r²SCAN gives intermetallic TiNb2 [No. 69] a net magnetic moment of 0.00 μB/atom. HSE gives magnesium nickel oxide (Mg6NiO8) [No. 225] a net magnetic moment of 0.00 μB/atom. r2SCAN+rVV10 predicts that BaGe2Te5 [No. 121] has a net magnetic moment of 0.00 μB/atom. GGA-PBEsol gives Al2Zr5SiN [No. 12] a net magnetic moment of 0.00 μB/atom. GGA-PBEsol gives YBeAl [P-6m2] a net magnetic moment of 0.00 μB/atom. r2SCAN+rVV10 gives tetraarsenic trisulfide [No. 198] a net magnetic moment of 0.00 μB/atom. r²SCAN gives intermetallic Re3OsCu [No. 164] a net magnetic moment of 0.00 μB/atom. r2SCAN+rVV10 predicts that ordered Sn0.375Ge0.5Si0.125 [No. 215] has a net magnetic moment of 0.00 μB/atom. r2SCAN+rVV10 gives intermetallic LaMg2Bi2 [No. 164] a net magnetic moment of 0.00 μB/atom. r²SCAN gives Ge4Mo3N9 [P-6m2] a net magnetic moment of 0.00 μB/atom. r²SCAN gives Cs11In2O6 [P21/c] a net magnetic moment of 0.05 μB/atom. r²SCAN gives cobalt nickel silicide (CoNi2Si6) [No. 164] a net magnetic moment of 0.00 μB/atom. r²SCAN gives Cu3BS4 [No. 215] a net magnetic moment of 0.00 μB/atom. r²SCAN predicts that TiB2O5 [No. 14] has a net magnetic moment of 0.00 μB/atom. HSE predicts that rock-salt silver monobromide [No. 225] has a net magnetic moment of 0.00 μB/atom. r²SCAN predicts that intermetallic CoRhGa6 [No. 65] has a net magnetic moment of 0.00 μB/atom.